Simulation summary

Within vdW-DF-C09, rhombohedral Ga2In2N3Sb in R3m is found to have an atomic volume of 17.7 A^3/atom.